First-principles data

We ran HISS on a (100) slab of SrNi2P2 (I4/mmm) (film 11.7 angstroms in thickness) and found that its WF is 3.68 eV.